Simulation summary

V2AlC in P63/mmc, interstitial Li by r²SCAN → atomic magnetic moment of lithium 0 Bohr magnetons, relaxation volume ΔV_rel 9.2 Å^3, minimum Li-Al distance 2.09 Å, minimum Li-V distance 2.69 Å